V_O + 2 F near the a-Al2O3/a-InGaZnO4 interface, distance from interface 2 into the amorphous Al2O3: 1.4 Å | r²SCAN (remark: one site in one model; a nearby site is lower; a lower state of another sort isn't counted; a lower structure may be missing; not checked against measurements) | energy change on passivation, atoms exchanged with F2 molecules, Fermi level at midgap of amorphous InGaZnO4 (negative if exothermic): -6.51 eV | passivation reaction energy (negative if exothermic) from 2 HF, releasing H2, Fermi level at mid-gap of amorphous InGaZnO4: -0.88 eV
C on O's site with added F near the interface of amorphous SiO2 on amorphous InGaZnO4 (model 2), 2.0 Å into the amorphous InGaZnO4 from interface 1 | r²SCAN (remark: one site in one model; includes a wider rearrangement of the stack; an unsure charge correction; not checked against measurements) | energy change on passivation, atoms exchanged with F2 molecules, Fermi level at midgap of amorphous InGaZnO4 (negative if exothermic): -2.20 eV | energy of reaction for passivation from HF with 1/2 H2 given off, Fermi energy at midgap of amorphous InGaZnO4 (negative = exothermic): 0.61 eV